Computed values

Within DFT-PBE, a Ge substitutional on P (Ge_P) in Mg2PBr (space group R3m) (1-in-7 replacement) is found to have a net spin magnetisation per cell of 1 Bohr magnetons and a maximum site-projected spin moment of 0.219 Bohr magnetons. Within DFT-PBE, F substituting for O (site 1 of 3) in a sheet of PAsO4 (1 in 16) is found to have a net spin magnetisation per cell of 1 Bohr magnetons and a maximum site-projected spin moment of 0.426 Bohr magnetons. Within DFT-PBEsol, a neutral missing O atom (v_O) (next to 2 H) in kieserite-type H2FeSO5 (36-atom simulation cell) (remark: not the ground state) is found to have a net spin magnetisation per cell of 16 Bohr magnetons and a maximum site-projected spin moment of 3.368 Bohr magnetons. Within PBE+D3(BJ), a Sb substitutional on Ge (Sb_Ge) (site 2 of 3) in Ge3Si3N8 (space group Pm) (1-in-6 replacement) (remark: doubtful) is found to have a net spin magnetisation per cell of 0.500 Bohr magnetons and a maximum site-projected spin moment of 0.075 Bohr magnetons. A neutral missing Nb atom (v_Nb) (site 1 of 2) in Nb2YLaO8 (space group C2) (24-atom simulation cell) was studied in DFT-PBEsol, where its net spin magnetisation per cell equals 1 Bohr magnetons and its maximum site-projected spin moment equals 0.340 Bohr magnetons. Within PBE+D3(BJ), a neutral missing Br atom (v_Br) in alpha-BeBr2 (30-atom simulation cell) is found to have a net spin magnetisation per cell of 1 Bohr magnetons and a maximum site-projected spin moment of 0.172 Bohr magnetons. N substituting for O (next to 1 Al, 1 La and 2 Y) in LaY2AlO6 (space group R3) (16.7% N) was studied in PW91, where its net spin magnetisation per cell equals 1 Bohr magnetons and its maximum site-projected spin moment equals 0.723 Bohr magnetons. Within DFT-PBEsol, a neutral Li vacancy (site 1 of 2) in Li4GeO4 (space group Cmcm) (36-atom cell) is found to have a net spin magnetisation per cell of 1 Bohr magnetons and a maximum site-projected spin moment of 0.128 Bohr magnetons. A Hg substitutional on Al (Hg_Al) in AlGaIn2O6 (space group R3) (1-in-4 replacement) was studied in r2SCAN+rVV10, where its net spin magnetisation per cell equals 1 Bohr magnetons and its maximum site-projected spin moment equals 0.192 Bohr magnetons. A neutral Cd vacancy (site 4 of 6) in Cd3SSe2 (space group Cm) (36-atom cell) was studied in r2SCAN+D3(BJ) (remark: doubtful: the moment doesn't fit the electron count, so bands are partly filled on this k-mesh), where its net spin magnetisation per cell equals 1.24 Bohr magnetons and its maximum site-projected spin moment equals 0.200 Bohr magnetons. Within DFT (LDA), a Ge substitutional on Ga (Ge_Ga) (next to 1 Ga and 3 S) in AlGaSeS (space group P3m1) (1-in-8 replacement) (remark: doubtful: the moment doesn't fit the electron count, so bands are partly filled on this k-mesh) is found to have a net spin magnetisation per cell of 0.560 Bohr magnetons and a maximum site-projected spin moment of 0.129 Bohr magnetons. Within MS2, a Cl substitutional on S (Cl_S) in a sheet of MoS2 (12.5% Cl substitution) (remark: doubtful: the moment doesn't fit the electron count, so bands are partly filled on this k-mesh) is found to have a net spin magnetisation per cell of 0.508 Bohr magnetons and a maximum site-projected spin moment of 0.170 Bohr magnetons. A Pb substitutional on Al (Pb_Al) (site 2 of 3) in Al3GaO6 (space group R3) (1-in-12 replacement) was studied in DFT-PBEsol, where its net spin magnetisation per cell equals 0.964 Bohr magnetons and its maximum site-projected spin moment equals 0.257 Bohr magnetons. Within DFT-HSE06, a F substitutional on O (F_O) (next to 2 Li and 1 Ta) in TaLiO3 (space group Cmcm) (8.33% F substitution) (remark: doubtful) is found to have a net spin magnetisation per cell of 0.000 Bohr magnetons and a maximum site-projected spin moment of 0.000 Bohr magnetons. A neutral missing B atom (v_B) in cristobalite-like BPO4 (30-atom simulation cell) was studied in vdW-DF-cx, where its net spin magnetisation per cell equals 3 Bohr magnetons and its maximum site-projected spin moment equals 0.591 Bohr magnetons. A C substitutional on N (C_N) (3-fold site) in Nb2Y2N4SeS (space group P-6m2) (25% C substitution) was studied in SCAN, where its net spin magnetisation per cell equals 1 Bohr magnetons and its maximum site-projected spin moment equals 0.198 Bohr magnetons.